Simulation summary

SrRb2Cl4 (110) surface (#55); DFT (r2SCAN); VBM depth below vacuum: 5.88 eV
rock-salt SnTe (100) surface (#225); r2SCAN+rVV10; VBM depth below vacuum: 4.15 eV